Simulation summary

Q: What does r2SCAN+rVV10 give for ZrCl4 adsorbed on the clean Co(0001) surface (adsorbed as the whole molecule, 1.19 per square nanometre)?
A: The minimum Zr-Co distance between adsorbate Zr and surface Co is 2.28 Å, the minimum Cl-Co distance between adsorbate Cl and surface Co is 2.48 Å and the largest change in d(Zr–Cl) from the free to the adsorbed molecule is 0.287 Å.